| compound | symmetry | case | method | result | experimental value |
|---|---|---|---|---|---|
| Te | Pm-3m | (001) surface, 9.5 Å film | DFT (PBEsol) | WF 4.59 eV | Te (P3121): work function = 5 eV (photoelectric) |
| Sc3SnO | Pm-3m | neutral Sn vacancy, 35-atom cell | SOGGA | average DOS within approximately ±0.4 eV of the Fermi level 0.850 states/eV per atom | - |
| Ti₂Pt₂NiCuAl₂ | P-4m2 | Ga_Ni, 1 of 4 replaced | r²SCAN+rVV10 | average DOS within approximately ±0.4 eV of the Fermi level 0.514 states/eV per atom | - |
| Sc₄Au₃In | R-3m | - | r2SCAN meta-GGA | volume per atom 20.1 Å³/atom | - |
| TaNb₄W₅ | P4/mmm | - | r2SCAN meta-GGA | average DOS within approximately ±0.4 eV of the Fermi level 0.718 states/eV per atom | - |
| Sc₄AuZnGa₂ | R-3m | V_Sc× (next to 3 Au, 4 Ga and 1 Zn), 32-atom supercell | HSE06 hybrid DFT | average DOS within approximately ±0.4 eV of the Fermi level 0.441 states/eV per atom | - |
| BaSrW2O8 | I-4 | - | WC | polycrystalline shear modulus in the Voigt-Reuss-Hill approximation 28.55 GPa; E_VRH 75.11 GPa; maximum zone-centre phonon frequency ω_max of the modelled cell 920.7 cm-1; Poisson's ratio (Voigt–Reuss–Hill average) 0.315; v_L (polycrystal) 4.062 km/s; polycrystalline transverse sound velocity 2.109 km/s | - |
| Ca4PdO6 | R-3c | La substituting for Ca (6-fold site), 1 in 16 | DFT (PBEsol) | net magnetic moment of the simulation cell (spin only) 1 μ_B; max. atomic spin moment m_s 0.211 μ_B | - |